Calculated properties

Na$_4$SrBr$_6$ (space group Cmcm); r2SCAN+rVV10; principal EFG component V$_{zz}$ at the Sr site: 3.71 ×10²¹ V/m²; quadrupole asymmetry parameter for strontium: 0.86; Sr quadrupolar coupling constant C$_Q$ (absolute value): 27.4 MHz; highest Sr NQR frequency: 4.28 MHz
Sr2CoScPO3 (space group P4/nmm); r2SCAN; principal EFG component V$_{zz}$ at the Co site: -5.19 ×10²¹ V/m²; quadrupole asymmetry parameter for cobalt: 0.00; Co quadrupolar coupling constant C$_Q$ (absolute value): 52.7 MHz; highest Co NQR frequency: 11.3 MHz; principal EFG component V$_{zz}$ at the Sc site: 6.79 ×10²¹ V/m²; quadrupole asymmetry parameter for scandium: 0.00
BaPt$_2$Sn$_2$ (space group C2/m); r2SCAN; principal EFG component V$_{zz}$ at the Ba site: -13.6 ×10²¹ V/m²; quadrupole asymmetry parameter for barium: 0.34; Ba quadrupolar coupling constant C$_Q$ (absolute value): 77.8 MHz; highest Ba NQR frequency: 39.7 MHz; principal EFG component V$_{zz}$ at the Sn site: 15.0 ×10²¹ V/m²; quadrupole asymmetry parameter for tin: 0.10
Rb$_2$Pb$_2$Ge$_2$O$_7$ (space group P$\bar{3}$m1); r2SCAN; principal EFG component V$_{zz}$ at the Rb site: 1.75 ×10²¹ V/m²; quadrupole asymmetry parameter for rubidium: 0.00; Rb quadrupolar coupling constant C$_Q$ (absolute value): 5.66 MHz; highest Rb NQR frequency: 2.83 MHz; principal EFG component V$_{zz}$ at the Pb site: -36.4 ×10²¹ V/m²; quadrupole asymmetry parameter for lead: 0.00
Sr$_4$PdCu$_3$ (space group Pmm2); r2SCAN; principal EFG component V$_{zz}$ at the Pd site: 5.75 ×10²¹ V/m²; quadrupole asymmetry parameter for palladium: 0.55; Pd quadrupolar coupling constant C$_Q$ (absolute value): 91.8 MHz; highest Pd NQR frequency: 26.2 MHz
SrAg$_2$BS$_4$ (space group I$\bar{4}$2m); r2SCAN; principal EFG component V$_{zz}$ at the Ag site: 8.53 ×10²¹ V/m²; quadrupole asymmetry parameter for silver: 0.00; principal EFG component V$_{zz}$ at the Sr site: -3.22 ×10²¹ V/m²; quadrupole asymmetry parameter for strontium: 0.00; Sr quadrupolar coupling constant C$_Q$ (absolute value): 23.7 MHz; highest Sr NQR frequency: 3.96 MHz
Sc$_{12}$Ni$_5$Sn (space group Immm); r2SCAN; principal EFG component V$_{zz}$ at the Sn site: 5.46 ×10²¹ V/m²; quadrupole asymmetry parameter for tin: 0.13
Rb2SrNpO4 (space group P2/m); r2SCAN+U; principal EFG component V$_{zz}$ at the Sr site: 10.2 ×10²¹ V/m²; quadrupole asymmetry parameter for strontium: 0.57; Sr quadrupolar coupling constant C$_Q$ (absolute value): 75.4 MHz; highest Sr NQR frequency: 12.2 MHz
ZnInGaSe$_3$S (space group P1); r2SCAN+rVV10; principal EFG component V$_{zz}$ at the Zn site: -0.87 ×10²¹ V/m²; quadrupole asymmetry parameter for zinc: 0.67; Zn quadrupolar coupling constant C$_Q$ (absolute value): 2.58 MHz; highest Zn NQR frequency: 0.720 MHz; principal EFG component V$_{zz}$ at the In site: -0.98 ×10²¹ V/m²; quadrupole asymmetry parameter for indium: 0.70
PS$_2$F (space group Pnna); r2SCAN+rVV10; principal EFG component V$_{zz}$ at the F site: 18.9 ×10²¹ V/m²; quadrupole asymmetry parameter for fluorine: 0.23
C$_{18}$H$_{22}$N$_2$O$_6$ (space group C2); r2SCAN+rVV10; principal EFG component V$_{zz}$ at the N site: -7.69 ×10²¹ V/m²; quadrupole asymmetry parameter for nitrogen: 0.08; N quadrupolar coupling constant C$_Q$ (absolute value): 3.80 MHz; highest N NQR frequency: 2.93 MHz
defect chalcopyrite HgGa$_2$S$_4$; r2SCAN; principal EFG component V$_{zz}$ at the S site: -9.13 ×10²¹ V/m²; quadrupole asymmetry parameter for sulfur: 0.39; S quadrupolar coupling constant C$_Q$ (absolute value): 15.3 MHz; highest S NQR frequency: 7.86 MHz
Rb$_2$Pb$_2$PaS$_6$ (space group C2/m); r2SCAN+rVV10; principal EFG component V$_{zz}$ at the Rb site: -4.82 ×10²¹ V/m²; quadrupole asymmetry parameter for rubidium: 0.41; Rb quadrupolar coupling constant C$_Q$ (absolute value): 15.6 MHz; highest Rb NQR frequency: 7.99 MHz; principal EFG component V$_{zz}$ at the Pb site: 3.98 ×10²¹ V/m²; quadrupole asymmetry parameter for lead: 0.03
TaMnFe2C (space group P4/mmm); r2SCAN; principal EFG component V$_{zz}$ at the Ta site: 3.04 ×10²¹ V/m²; quadrupole asymmetry parameter for tantalum: 0.00; Ta quadrupolar coupling constant C$_Q$ (absolute value): 233 MHz; highest Ta NQR frequency: 50.0 MHz; principal EFG component V$_{zz}$ at the Mn site: -2.51 ×10²¹ V/m²; quadrupole asymmetry parameter for manganese: 0.00
Mg$_5$RhPt$_4$ (space group P4/mmm); r2SCAN; principal EFG component V$_{zz}$ at the Rh site: 0.86 ×10²¹ V/m²; quadrupole asymmetry parameter for rhodium: 0.00
AgTaO(SeO3)2 (space group Cmcm); r2SCAN+rVV10; principal EFG component V$_{zz}$ at the Se site: -39.0 ×10²¹ V/m²; quadrupole asymmetry parameter for selenium: 0.39
Ta$_5$FeRu$_6$ (space group Immm); r2SCAN; principal EFG component V$_{zz}$ at the Fe site: 4.44 ×10²¹ V/m²; quadrupole asymmetry parameter for iron: 0.21
YNiRuGe$_2$ (space group I$\bar{4}$m2); r2SCAN; principal EFG component V$_{zz}$ at the Ru site: -4.14 ×10²¹ V/m²; quadrupole asymmetry parameter for ruthenium: 0.00; Ru quadrupolar coupling constant C$_Q$ (absolute value): 46.0 MHz; highest Ru NQR frequency: 13.8 MHz; principal EFG component V$_{zz}$ at the Ge site: -6.25 ×10²¹ V/m²; quadrupole asymmetry parameter for germanium: 0.64
Pd$_{14}$AuZn (space group Amm2); r2SCAN; principal EFG component V$_{zz}$ at the Zn site: 0.89 ×10²¹ V/m²; quadrupole asymmetry parameter for zinc: 0.75; Zn quadrupolar coupling constant C$_Q$ (absolute value): 2.62 MHz; highest Zn NQR frequency: 0.723 MHz
Ta$_5$V (space group Cmcm); r2SCAN; principal EFG component V$_{zz}$ at the V site: -1.45 ×10²¹ V/m²; quadrupole asymmetry parameter for vanadium: 0.37; V quadrupolar coupling constant C$_Q$ (absolute value): 1.83 MHz; highest V NQR frequency: 0.386 MHz
MnAs$_2$O$_6$ (space group P$\bar{3}$1m); r2SCAN+U; principal EFG component V$_{zz}$ at the Mn site: -1.82 ×10²¹ V/m²; quadrupole asymmetry parameter for manganese: 0.00; Mn quadrupolar coupling constant C$_Q$ (absolute value): 14.5 MHz; highest Mn NQR frequency: 4.35 MHz; principal EFG component V$_{zz}$ at the As site: 1.85 ×10²¹ V/m²; quadrupole asymmetry parameter for arsenic: 0.00
SrZnSn(PO$_4$)$_2$ (space group P$\bar{1}$); r2SCAN; principal EFG component V$_{zz}$ at the Sr site: 8.02 ×10²¹ V/m²; quadrupole asymmetry parameter for strontium: 0.80; Sr quadrupolar coupling constant C$_Q$ (absolute value): 59.1 MHz; highest Sr NQR frequency: 9.33 MHz; principal EFG component V$_{zz}$ at the Zn site: 6.43 ×10²¹ V/m²; quadrupole asymmetry parameter for zinc: 0.47
SrAg$_3$Sn (space group Cm); r2SCAN; principal EFG component V$_{zz}$ at the Sr site: -2.59 ×10²¹ V/m²; quadrupole asymmetry parameter for strontium: 0.13; Sr quadrupolar coupling constant C$_Q$ (absolute value): 19.1 MHz; highest Sr NQR frequency: 3.18 MHz; principal EFG component V$_{zz}$ at the Sn site: 6.96 ×10²¹ V/m²; quadrupole asymmetry parameter for tin: 0.43
SrMgZn$_2$Ga$_2$ (space group P$\bar{3}$m1); r2SCAN; principal EFG component V$_{zz}$ at the Sr site: -0.70 ×10²¹ V/m²; quadrupole asymmetry parameter for strontium: 0.00; Sr quadrupolar coupling constant C$_Q$ (absolute value): 5.17 MHz; highest Sr NQR frequency: 0.862 MHz; principal EFG component V$_{zz}$ at the Mg site: 0.10 ×10²¹ V/m²; quadrupole asymmetry parameter for magnesium: 0.00
Sc$_2$MgInN (space group P4/mmm); r2SCAN; principal EFG component V$_{zz}$ at the N site: 1.93 ×10²¹ V/m²; quadrupole asymmetry parameter for nitrogen: 0.00; N quadrupolar coupling constant C$_Q$ (absolute value): 0.956 MHz; highest N NQR frequency: 0.717 MHz
Y$_3$Pd$_3$Al$_2$ (space group P6$_3$/mcm); r2SCAN; principal EFG component V$_{zz}$ at the Y site: 2.15 ×10²¹ V/m²; quadrupole asymmetry parameter for yttrium: 0.91; principal EFG component V$_{zz}$ at the Pd site: 12.9 ×10²¹ V/m²; quadrupole asymmetry parameter for palladium: 0.06; Pd quadrupolar coupling constant C$_Q$ (absolute value): 206 MHz; highest Pd NQR frequency: 61.6 MHz
Bi$_2$Cu$_2$O$_2$TeSe (space group P4mm); r2SCAN; principal EFG component V$_{zz}$ at the Cu site: 1.63 ×10²¹ V/m²; quadrupole asymmetry parameter for copper: 0.05; Cu quadrupolar coupling constant C$_Q$ (absolute value): 8.67 MHz; highest Cu NQR frequency: 4.34 MHz; principal EFG component V$_{zz}$ at the O site: 1.13 ×10²¹ V/m²; quadrupole asymmetry parameter for oxygen: 0.38
PdAuTeO$_6$ (space group C2/c); r2SCAN; principal EFG component V$_{zz}$ at the Te site: -15.4 ×10²¹ V/m²; quadrupole asymmetry parameter for tellurium: 0.41
La$_2$YP$_3$ (space group I4/mmm); r2SCAN+rVV10; principal EFG component V$_{zz}$ at the La site: 2.05 ×10²¹ V/m²; quadrupole asymmetry parameter for lanthanum: 0.00; La quadrupolar coupling constant C$_Q$ (absolute value): 10.2 MHz; highest La NQR frequency: 2.19 MHz; principal EFG component V$_{zz}$ at the Y site: -3.49 ×10²¹ V/m²; quadrupole asymmetry parameter for yttrium: 0.00
Zr$_5$Ge$_2$ (space group C2/c); r2SCAN; principal EFG component V$_{zz}$ at the Ge site: 5.29 ×10²¹ V/m²; quadrupole asymmetry parameter for germanium: 0.65; Ge quadrupolar coupling constant C$_Q$ (absolute value): 25.1 MHz; highest Ge NQR frequency: 4.03 MHz
Ba2PdGe (space group Amm2); r2SCAN; principal EFG component V$_{zz}$ at the Pd site: -16.1 ×10²¹ V/m²; quadrupole asymmetry parameter for palladium: 0.05; Pd quadrupolar coupling constant C$_Q$ (absolute value): 257 MHz; highest Pd NQR frequency: 77.0 MHz; principal EFG component V$_{zz}$ at the Ge site: 2.99 ×10²¹ V/m²; quadrupole asymmetry parameter for germanium: 0.43
Ir2ZnB2 (space group I4/mmm, #139); r2SCAN; principal EFG component V$_{zz}$ at the Zn site: 1.05 ×10²¹ V/m²; quadrupole asymmetry parameter for zinc: 0.00; Zn quadrupolar coupling constant C$_Q$ (absolute value): 3.09 MHz; highest Zn NQR frequency: 0.926 MHz; principal EFG component V$_{zz}$ at the B site: -1.21 ×10²¹ V/m²; quadrupole asymmetry parameter for boron: 0.00